formula, symmetry, case, theory, remark, ionisation energy [eV]
(001)-oriented CuTa₂O₆ surface, #2, film thickness 5.9 Å, r²SCAN, not the ground state, 5.5